At the PBEsol level, a (10-10)-cut slab of zinc sulphide (about 13 Å thick, with Te for the outermost S) shows an ionization potential of 4.49 eV.
At the r2SCAN level, ordered Ge0.8Si0.2 (I-4m2, #119) shows a lattice constant a of 3.980 Å and a lattice constant c of 28.05 Å.
At the LDA level, an isolated sheet of beta-gallium(II) sulfide (P63/mmc, #194) (1 layer) shows an ionization potential of 6.32 eV. Experiment gives GaS (P63/mmc) an ionisation energy of 6.5 eV.
According to PBE, SnP (P-3m1) has a lattice constant a of 4.162 Å and a lattice constant c of 6.952 Å. When it is measured, a = 4.392, c = 6.04 Å (hexagonal).